DFT results

According to PBEsol+DMFT, Co replacing Cu (Co<sub>Cu</sub>) in Cu<sub>2</sub>Al<sub>2</sub>SSe<sub>3</sub> (space group C2) (dopant: Co, 25%) has a largest local d moment surviving at long times in the paramagnet of 1.923 μ_B and a largest instantaneous d-shell moment m<sub>inst</sub> of 1.981 μ_B. At the PBEsol+DMFT level, Ta substituting for Sc (15-fold site) in Sc2Ni12P7 (space group P-6) (1 in 4) shows a largest local d moment surviving at long times in the paramagnet of 0.058 μ_B and a largest instantaneous d-shell moment m<sub>inst</sub> of 1.004 μ_B. According to PBEsol+DMFT, CoPd<sub>3</sub>Ni<sub>3</sub> (space group Imm2) has a largest local d moment surviving at long times in the paramagnet of 1.733 μ_B and a largest instantaneous d-shell moment m<sub>inst</sub> of 1.940 μ_B. According to PBEsol+DMFT, Pd replacing Fe (Pd<sub>Fe</sub>) (next to 8 Fe) in D03 Fe<sub>3</sub>Ga (site fraction 1/24) has a largest local d moment surviving at long times in the paramagnet of 2.352 μ_B and a largest instantaneous d-shell moment m<sub>inst</sub> of 2.632 μ_B. At the PBEsol+DMFT level, LaRuIrAs<sub>2</sub> (space group I-4m2) shows a largest local d moment surviving at long times in the paramagnet of 0.020 μ_B, a largest instantaneous d-shell moment m<sub>inst</sub> of 1.463 μ_B and a m*/m<sub>band</sub> of 1.039. At the PBEsol+DMFT level, S replacing Se (S<sub>Se</sub>) (site 3 of 4) in Mn<sub>3</sub>Se<sub>4</sub>Te<sub>2</sub> (space group P3m1) (site fraction 1/16) shows a largest local d moment surviving at long times in the paramagnet of 3.246 μ_B and a largest instantaneous d-shell moment m<sub>inst</sub> of 3.468 μ_B. At the PBEsol+DMFT level, Fe<sub>5</sub>Rh (100) (space group C2/m) (4.3-Å-thick slab) shows a largest local d moment surviving at long times in the paramagnet of 2.795 μ_B and a largest instantaneous d-shell moment m<sub>inst</sub> of 2.932 μ_B. At the PBEsol+DMFT level, Mn<sub>2</sub>Co<sub>4</sub>PbSb (space group P4/mmm) shows a largest local d moment surviving at long times in the paramagnet of 3.645 μ_B and a largest instantaneous d-shell moment m<sub>inst</sub> of 3.773 μ_B. According to PBEsol+DMFT, the neutral Ga vacancy (V<sub>Ga</sub>) in Fe<sub>2</sub>NiGa (space group P4/mmm) (32-site supercell) has a largest local d moment surviving at long times in the paramagnet of 2.023 μ_B and a largest instantaneous d-shell moment m<sub>inst</sub> of 2.448 μ_B. According to PBEsol+DMFT, Mn<sub>2</sub>CoB<sub>2</sub> (space group Cmmm) has a largest local d moment surviving at long times in the paramagnet of 1.152 μ_B and a largest instantaneous d-shell moment m<sub>inst</sub> of 2.204 μ_B. According to PBEsol+DMFT, a neutral In interstitial (In<sub>i</sub>) in Y<sub>3</sub>Rh<sub>4</sub>In<sub>7</sub> (space group P-1) (28-site supercell) has a largest local d moment surviving at long times in the paramagnet of 0.061 μ_B and a largest instantaneous d-shell moment m<sub>inst</sub> of 1.158 μ_B. According to PBEsol+DMFT, gamma-TiAl has a largest local d moment surviving at long times in the paramagnet of 0.306 μ_B and a largest instantaneous d-shell moment m<sub>inst</sub> of 1.659 μ_B.